Crystal; Case; Method; Remark; d_min(H–Rh), adsorbate H to surface Rh [Å]
H adsorbed at the Si termination of MnP-type RhSi(011) (b < a < c axis convention) in the presence of 10.1 pre-adsorbed F per nm²; 1.58 nm² cell; rev-vdW-DF2; "the surface itself rearranges; the layer rearranges into a lower form than its reference; the layer has a lower arrangement that the search missed; may include a further rebuilding of the surface"; 1.73